Computed values

crystal, space group, case, method, remark, result
amorphous form of InGaZnO4, -, "Ga atom (neighbours O at 1.89, 1.89, 1.92 and 2.01 Å; H at 1.75 Å; nearest metal Ga at 2.95 Å; 1.75 Å from the defect) at interstitial H (charge -1; as H on metal; nearest metals Ga at 1.8 Å, In at 2.0 Å, Zn at 2.3 Å, Ga at 2.9 Å and In at 3.2 Å)", r2SCAN ΔSCF, "not checked against measurements; a learned potential made the glass; usually not the lowest form at this charge; includes a lasting rearrangement of the glass; without the cell's charged background, about 0.2 eV higher per unit of positive charge", core-level Ga 2p binding-energy shift (relative to its element's mean in the defect-free film) -0.16 eV
clean GaAs(001)-β2(2×4), -, "neutral Si atom on Ga's site, A = 2.55 nm² per surface cell", r2SCAN+rVV10, "includes a rearrangement of the surface; the reference has a trapped carrier, so it depends on that one's depth", mean length of the Si atom's bonds to the host (in the fourth atomic layer) 2.39 Å
2H-WSe2, P63/mmc, Nb on the W site (Nb_W), DD-RSH-CAM, may be too deep; less sure for a partly filled d or f shell; this method missed its lab check, transition level above valence band (0/-1) 0.19 eV; transition level below conduction band (0/-1) 1.32 eV
Fe(100) substrate with a pseudomorphic Au coating, -, -, r2SCAN+rVV10, -, biaxial misfit strain (positive if stretched) (against its own fcc (100)) -1.5 %